| compound | symmetry | system | theory | remark | result | experimental value |
|---|---|---|---|---|---|---|
| orthorhombic Eu2Pd5AlSi4 | Pmmm | - | PBE+U | - | largest on-site spin moment 6.710 μB | - |
| rhombohedral Cs2ZnSeSO6 | R-3m | biaxially strained by +1% in the (0001) plane, cell otherwise fixed | DFT (LDA) | - | strain energy Es 1.993 meV/atom; average of the two in-plane principal stresses (tension taken as positive) 1.943 GPa | - |
| trigonal ordered Mg0.5Zn0.5O | P3m1 | ordered, space group P3m1, 33% unlike pairs | DFT-HSE06 | doubtful: it includes the strain energy of another functional's geometry | energy relative to the P3m1 ordering with 17% unlike pairs -2.164 meV/atom | - |
| trigonal Sc2GaN3 | P-3m1 | biaxially strained by +1% in the (0001) plane, cell otherwise fixed | DFT-HSE06 | - | calculated direct gap Eg,dir 3.247 eV | - |
| tetragonal YOCl | P4/nmm | +3.38% shear strain between [001] and [100] | DFT-PBE | without LO-TO splitting | ω_max(Γ) 505 cm^-1 | - |
| monoclinic lithium metaniobate (LiNbO3) | P21/c | [100] axis strained uniaxially by -1.5% | DFT-HSE06 | - | calculated direct gap Eg,dir 4.952 eV | unstrained LiNbO3 (R3c): smallest direct gap = 3.9 eV (single crystal, 298 K, direct transition) |
| trigonal ordered Hf0.5Zr1.5NbN3 | P3m1 | (0001) plane strained biaxially by +1% | DFT-PBEsol | - | atomic volume 11.4 A^3/atom | - |
| BC8 carbon | - | - | MACE-MPA-0 (machine-learned potential) | - | bulk modulus B0 387 GPa | C (diamond, Fd-3m): bulk modulus = 440 GPa |